We ran r2SCAN+rVV10 on a-Ta–Al–O (16.9 at.% Ta, 16.3 at.% Al and 66.8 at.% O) (remark: a learned potential made the glass) and found that its density is 5.86 g/cm³.
When a-In–Si–Zn–O (28.2 at.% In, 7.5 at.% Si, 3.5 at.% Zn and 60.8 at.% O) is calculated with r2SCAN (remark: a learned potential made the glass), the static dielectric constant is 12.690.
When a-GeSiTeSe (atomic ratio Ge:Si:Te:Se = 25:6:41:28) is calculated with r2SCAN+rVV10 (remark: a learned potential made the glass; this method failed its lab check; its conductivities tend to be low), the Allen-Feldman thermal conductivity (100 K) is 0.118 W/(m K), the Allen-Feldman thermal conductivity (150 K) is 0.123 W/(m K), the Allen-Feldman thermal conductivity (200 K) is 0.125 W/(m K), the Allen-Feldman thermal conductivity (250 K) is 0.126 W/(m K), the Allen-Feldman thermal conductivity (400 K) is 0.127 W/(m K) and the Allen-Feldman thermal conductivity (500 K) is 0.127 W/(m K).
When amorphous C47Si46H7 at 2.672 g/cm³ is calculated with r2SCAN+rVV10 (remark: a learned potential made the glass), the electronic dielectric constant is 7.49 and the static dielectric constant is 11.9.
We ran r2SCAN on CoHfTa amorphous alloy (atomic ratio Co:Hf:Ta = 79:16:5) (remark: a learned potential made the glass; this method failed its lab check) and found that its vibrational thermal conductivity at 300 K is 0.65 W/(m K).
We ran r2SCAN+rVV10 on a-Si–Al–Y–O (18.8 at.% Si, 10.9 at.% Al, 6.5 at.% Y and 63.8 at.% O) (remark: a learned potential made the glass) and found that its harmonic heat capacity (500 K) is 0.838 J/(g K) and its harmonic heat capacity (600 K) is 0.886 J/(g K).
We ran r2SCAN+rVV10 on a-GaGeTeSe (atomic ratio Ga:Ge:Te:Se = 11:31:10:48) (remark: a learned potential made the glass) and found that its mean Born charge (Ga) is 2.44 e, its mean Born charge (Ge) is 2.25 e, its mean Born charge (Se) is -1.76 e and its mean Born charge (Te) is -1.23 e.
When a-AgGeSbTe (atomic ratio Ag:Ge:Sb:Te = 13:19:38:30) is calculated with r2SCAN+rVV10 (remark: a learned potential made the glass; this method failed its lab check; its conductivities tend to be low), the Allen-Feldman thermal conductivity (100 K) is 0.158 W/(m K), the Allen-Feldman thermal conductivity (150 K) is 0.164 W/(m K), the Allen-Feldman thermal conductivity (200 K) is 0.167 W/(m K), the Allen-Feldman thermal conductivity (250 K) is 0.168 W/(m K), the Allen-Feldman thermal conductivity (400 K) is 0.169 W/(m K) and the Allen-Feldman thermal conductivity (500 K) is 0.170 W/(m K).